DFT results

Within DFT (r2SCAN), Hf2Ti3P2 (C2/m) is found to have a plasma frequency of 1.95 eV, a rms Fermi velocity of 1.97 ×10⁵ m/s, a resistivity times mean free path of 29.1 ×10⁻¹⁶ Ω m², a lowest plasma frequency of 1.75 eV, a highest plasma frequency of 2.10 eV and a resistivity times mean free path along best axis of 25.7 ×10⁻¹⁶ Ω m².

La₂C₂Cl (C2/c) was studied in DFT (r2SCAN) (remark: metallic, and in good metals electrons carry most of the heat), where its bulk over shear modulus equals 2.04, its longitudinal sound speed equals 4.22 km/s, its transverse sound speed equals 2.30 km/s, its mean sound speed equals 2.56 km/s, its Debye temperature equals 276 K and its minimum lattice thermal conductivity equals 0.64 W/(m K).

Within r2SCAN+U, GeVO₄ (I-4) is found to have a volume of 17.8 Å³ per atom.

Within r2SCAN+U, Na₃Fe(SO₄)₃ (R-3) is found to have an elastic constant (C11) of 71.1 GPa, an elastic constant (C12) of 27.0 GPa, an elastic constant (C13) of 29.1 GPa, an elastic constant (C33) of 101 GPa, an elastic constant (C44) of 16.0 GPa and an elastic constant (C14) of -5.9 GPa.

Within DFT (r2SCAN), Li₇Nb₁₂O₂₄ (lithium niobium oxide) (P-1) is found to have an elastic constant (C44) of 27.9 GPa, an elastic constant (C55) of 29.0 GPa, an elastic constant (C66) of 136 GPa, an elastic constant (C14) of 0.0 GPa, an elastic constant (C15) of 2.8 GPa and an elastic constant (C16) of 0.0 GPa.

ScPdGa (Pnma) was studied in DFT (r2SCAN), where its colour CIELAB (L*) equals 75, its colour CIELAB (a*) equals 2, its colour CIELAB (b*) equals 4 and its colour CIELAB (C*) equals 4.

Within DFT (r2SCAN), PuRu2 (Fd-3m) is found to have an electrons per atom (filled shells, Pu 6d) of 2.4, a band centre from the Fermi level (filled shells, Pu 6d) of -2.69 eV, an electrons per atom (filled shells, Pu 5f) of 5.2, a band centre from the Fermi level (filled shells, Pu 5f) of -1.25 eV, an electrons per atom (filled shells, Ru 4d) of 7.1 and a band centre from the Fermi level (filled shells, Ru 4d) of -2.60 eV.

Within DFT (r2SCAN), intermetallic Li₂IrGa (F-43m) is found to have a mean Bader charge (Li) of 0.84 e, a mean Bader charge (Ir) of -1.79 e and a mean Bader charge (Ga) of 0.11 e.

CsCdAuSe₂ (cesium cadmium gold selenide) (Cmme) was studied in r2SCAN+rVV10, where its mean Bader charge (Cs) equals 0.81 e, its mean Bader charge (Cd) equals 0.77 e, its mean Bader charge (Au) equals -0.10 e and its mean Bader charge (Se) equals -0.74 e.

Within DFT (r2SCAN), LaPdPt2Al2 (P-3m1) is found to have a field gradient Vzz (La) of -11.6 ×10²¹ V/m², a field gradient's asymmetry (La) of 0.00, a quadrupole coupling size (La) of 57.9 MHz, a highest NQR line (La) of 12.4 MHz, a field gradient Vzz (Al) of 2.25 ×10²¹ V/m² and a field gradient's asymmetry (Al) of 0.00.

Within DFT (r2SCAN), YRhO3 (Pnma) is found to have an electron density of states mass of 6.3 m_e, an effective density of conduction states at 300 K of 4e+20 per cm³, a distance to the next conduction band of 0.00 eV, a hole mass of 2.5 m_e, a hole density of states mass of 2.6 m_e and an effective density of valence states at 300 K of 1e+20 per cm³.

CoRuGaAl (F-43m) was studied in DFT (r2SCAN), where its permittivity at 633 nm (ε1) equals -1.5 and its permittivity at 633 nm (ε2) equals 20.